{"compound": "Ag", "space_group": "No. 225", "system": "In-Zn complex formed by replacing two Ag atoms with one In and one Zn, 108-site supercell, 5.03 Å apart, on lattice sites 5.03 Å apart, sharing 2 host neighbours", "method": "RPBE on rescaled r2SCAN geometries", "remark": "the same calculation in r2SCAN missed its lab check on indium's pairs in Cu and Ag", "binding energy Eb (positive values indicate an attractive interaction) [eV]": 0.015}
{"compound": "one In atom on a free-standing trigonal-prismatic (1H) MoS2 monolayer lacking one S atom in the upper face and the S atom directly beneath it", "method": "rev-vdW-DF2 on r2SCAN+rVV10 geometries", "remark": "the same calculation in r2SCAN+rVV10 missed its lab check", "adsorption energy at the most stable site, relative to the isolated atom (positive = bound) [eV]": 2.40, "saddle-point energy for passing through, measured from the free-atom limit [eV]": 2.07, "energy of the most strongly bound site measured from the adatom state on the pristine sheet [eV]": -1.13, "ETS for penetration vs. adatom on the pristine sheet [eV]": 3.34}